Simulation summary

| crystal | method | remark | theoretical gap with tail states [eV] |
|---|---|---|---|
| amorphous Si35Ta35La30 oxide | HSE | a learned potential made the glass | 5.22 |
| amorphous Ta2O5-doped SiO2 (22 mol% Ta2O5) | r²SCAN | a learned potential made the glass | 4.11 |